Calculated properties

rev-vdW-DF2 gives the band of the skeletal bend at Ru bonded to C and 9 Ru (mixed with the skeletal bend at CH2 bonded to C and three Ru; antisymmetric Ru-C stretch of CH2 bonded to C and three Ru; one mode per cell) at the reacting site before the step Et* + H* → C2H6 (earlier: C2H6 dissociates at a bond to H) on bare Ru(0001) surface (1.0 nm² cell) (remark: not checked against measurements) an out-of-plane IR intensity per cell of 0.0 km/mol.